CaCuZn2 in R3m / DFT-PBEsol (remark: without LO-TO splitting) / highest zone-center phonon 226 cm⁻¹